Within PBEsol, orthorhombic WCrB (tungsten chromium boride) in Immm, orthorhombic is found to have a density of states within about 0.4 eV of the Fermi energy of 0.515 states/eV per atom. Within PBEsol, a neutral arsenic-on-phosphorus antisite (AsP) (site 2 of 7) in rhombohedral ordered In₀.₆₂₅Al₀.₃₇₅P₀.₈₇₅As₀.₁₂₅ in R3m, rhombohedral (64-atom cell, from the pure elements) is found to have a defect formation energy of 0.22 eV.